| formula | symmetry | functional | result |
|---|---|---|---|
| AgNiP | P4/nmm | PET-OMat-S (machine-learned potential) | formation energy -0.14 eV per atom |
| TiNbC | R-3m, rhombohedral | HISS | density of states within about 0.2 eV of the Fermi level 0.379 states/eV per atom |